Task: estimate the DFT (PBEsol) result for neutral Sb on the Au site (next to 5 Sb and 1 Sn) in Au<sub>3</sub>Sb<sub>2</sub>Sn in I4/mmm, no. 139 (30-site supercell, all Δμ = 0 relative to the elemental phases).
Answer: E<sub>form</sub> 0.26 eV

Task: estimate the PET-OMat-S (machine-learned potential) result for a neutral Sb vacancy defect (site 2 of 4) in Ga<sub>5</sub>InSb<sub>6</sub> in R3, no. 146 (24-site supercell, all Δμ = 0 relative to the elemental phases).
Answer: E<sub>form</sub> 2.55 eV

Q: What does r2SCAN+D4 give for neutral Kr in an interstitial position in Cl<sub>6</sub>LiRbTe in P312, no. 149 (27-site supercell, all Δμ = 0 relative to the elemental phases)?
A: The E<sub>form</sub> is 0.37 eV.

Q: What does r2SCAN meta-GGA give for neutral P on the In site in ordered In<sub>0.25</sub>Ga<sub>0.75</sub>P in P-4m2, no. 115 (32-site supercell, all Δμ = 0 relative to the elemental phases)?
A: The E<sub>form</sub> is 2.73 eV.

Task: estimate the PBEsol+D3(BJ) result for a neutral H vacancy defect (site 1 of 2) in BrCs<sub>5</sub>H<sub>4</sub> in C2/m, no. 12 (30-site supercell, all Δμ = 0 relative to the elemental phases) (remark: doubtful: it includes the strain energy of another functional's geometry).
Answer: E<sub>form</sub> 1.39 eV

Task: estimate the BEEF-vdW result for neutral Zn on the vanadium site in NV<sub>3</sub>Zn<sub>2</sub> in P4<sub>1</sub>32, no. 213 (24-site supercell, all Δμ = 0 relative to the elemental phases).
Answer: E<sub>form</sub> 2.09 eV

Task: estimate the DFT (PBEsol) result for neutral Rh on the Ni site in Co<sub>4</sub>Ir<sub>2</sub>NiRh in P4/mmm, no. 123 (32-site supercell, all Δμ = 0 relative to the elemental phases).
Answer: E<sub>form</sub> -0.09 eV

Task: estimate the DFT (PBEsol) result for a neutral B vacancy defect in B<sub>4</sub>Ir<sub>5</sub>Sc<sub>2</sub> in Fmmm, no. 69 (33-site supercell, all Δμ = 0 relative to the elemental phases).
Answer: E<sub>form</sub> 1.13 eV

Task: estimate the r2SCAN+SOC result for a neutral N vacancy (site 1 of 4) in V3W3N4 in P4mm (40-atom cell, from the pure elements) (remark: doubtful: it includes the strain energy of another functional's geometry).
Answer: E<sub>form</sub> 2.13 eV

Task: estimate the HSE06 hybrid DFT result for a neutral Ti vacancy in TiTaGe in I4/mmm (30-atom cell, from the pure elements) (remark: doubtful: it includes the strain energy of another functional's geometry).
Answer: E<sub>form</sub> 3.80 eV

Task: estimate the HSE06 hybrid DFT result for a neutral Nb vacancy in Nb4NiGa in P4/mcc (24-atom cell, from the pure elements) (remark: doubtful: it includes the strain energy of another functional's geometry).
Answer: E<sub>form</sub> 3.77 eV

Task: estimate the BEEF-vdW result for neutral Sn on the Cu site (site 1 of 2) in AgAuCu<sub>4</sub>Sn<sub>2</sub> in Amm2, no. 38 (32-site supercell, all Δμ = 0 relative to the elemental phases) (remark: doubtful: it includes the strain energy of another functional's geometry).
Answer: E<sub>form</sub> 1.81 eV

Task: estimate the r2SCAN+rVV10 result for neutral S on the Bi site in BBiS<sub>4</sub>Sr in P-1, no. 2 (28-site supercell, all Δμ = 0 relative to the elemental phases) (remark: doubtful: it includes the strain energy of another functional's geometry).
Answer: E<sub>form</sub> 2.09 eV

Task: estimate the HSE06 hybrid DFT result for a neutral Al vacancy defect (8-fold site) in Al<sub>5</sub>Ni<sub>4</sub>Ru in P4/m, no. 83 (30-site supercell, all Δμ = 0 relative to the elemental phases) (remark: doubtful: it includes the strain energy of another functional's geometry).
Answer: E<sub>form</sub> 2.76 eV

Task: estimate the PET-OMat-S (machine-learned potential) result for neutral Tl on the Te site (next to 3 Ti) in CuTe<sub>3</sub>TiTl in P-1, no. 2 (36-site supercell, all Δμ = 0 relative to the elemental phases).
Answer: E<sub>form</sub> 1.53 eV

Q: What does r2SCAN meta-GGA give for a neutral B interstitial in BCaPt<sub>3</sub> in Pm, no. 6 (30-site supercell, all Δμ = 0 relative to the elemental phases)?
A: The E<sub>form</sub> is 0.47 eV.

Task: estimate the vdW-DF2 result for a neutral Bi vacancy (8-fold site) in SrMnBi2 in C2 (32-atom cell, from the pure elements) (remark: doubtful: it includes the strain energy of another functional's geometry).
Answer: E<sub>form</sub> 0.00 eV

Task: estimate the DFT (PBEsol) result for a neutral Sn vacancy defect (site 2 of 3) in Mg<sub>4</sub>Pd<sub>2</sub>Sn<sub>5</sub> in P2/m, no. 10 (33-site supercell, all Δμ = 0 relative to the elemental phases) (remark: doubtful).
Answer: E<sub>form</sub> 0.82 eV

Task: estimate the HSE06 hybrid DFT result for a neutral Se vacancy defect (site 5 of 5) in Pb<sub>4</sub>Se<sub>5</sub>Sn<sub>2</sub>Te in P3m1, no. 156 (36-site supercell, all Δμ = 0 relative to the elemental phases) (remark: doubtful: it includes the strain energy of another functional's geometry).
Answer: E<sub>form</sub> 2.42 eV

Task: estimate the r2SCAN meta-GGA result for neutral Se on the Si site in a sheet of SbSe<sub>3</sub>Si (30-site supercell, all Δμ = 0 relative to the elemental phases).
Answer: E<sub>form</sub> 2.11 eV

Task: estimate the vdW-DF2 result for a neutral Ca vacancy in Ca2YAu3 in Cmmm (24-atom cell, from the pure elements) (remark: doubtful: it includes the strain energy of another functional's geometry).
Answer: E<sub>form</sub> 1.61 eV

Task: estimate the r2SCAN meta-GGA result for a neutral Y interstitial in RhSi<sub>3</sub>Y<sub>3</sub> in P-1, no. 2 (28-site supercell, all Δμ = 0 relative to the elemental phases).
Answer: E<sub>form</sub> 4.28 eV

Task: estimate the DFT (PBEsol) result for a neutral Ge vacancy defect (next to 2 Ge, 1 Ir and 5 Pt) in Ge<sub>4</sub>IrPt<sub>3</sub> in Pm, no. 6 (32-site supercell, all Δμ = 0 relative to the elemental phases).
Answer: E<sub>form</sub> 1.96 eV

Task: estimate the rVV10 result for neutral Ti on the Te site in TeTi in P4/nmm, no. 129 (32-atom simulation cell, Ti-rich chemical potentials).
Answer: E<sub>form</sub> 1.21 eV